First-principles data

rhombohedral Ti4C3N [R-3m], neutral V(N), 32-atom simulation cell by DFT (PBEsol) → mean radial shift ⟨Δr⟩ of the defect's first neighbours (negative if inward) 0.059 Å, max. displacement of host atoms 0.062 Å